Computed values

## bromargyrite (AgBr)
OFR2 results
C33: 74.0 GPa
C44: 6.5 GPa
C66: 6.5 GPa
expt.: C44 7.24 GPa (NaCl type, single crystal, 300 K)

## europium manganese oxide EuMnO$_3$ (space group Pnma, no. 62)
DFT-PBE results
C33: 255 GPa
C44: 86.2 GPa
C66: 92.2 GPa